8-formula-unit anatase TiO2 cell containing 1 Ba_Ti and 1 oxygen vacancy (V_O), lowest arrangement found, stress-free, space group Cm by r²SCAN+rVV10 (remark: not checked against measurements; the anatase cell is probably only metastable; the anatase cell is partly reconstructed; functionals give different space groups) → fraction of O character at the top of the valence band 0.94, fraction of Ti character at the top of the valence band 0.05, normalized projection of the CBM onto Ti atoms 0.97
(Y, F) co-substituted perovskite SrTiO3 (1 Y on Ti sites and 1 F on O sites per 8 formula units), lowest arrangement found, stress-free, space group P1 by r²SCAN+rVV10 (remark: not checked against measurements) → fraction of O character at the top of the valence band 0.96, normalized projection of the CBM onto Ti atoms 0.90, normalized projection of the CBM onto O atoms 0.07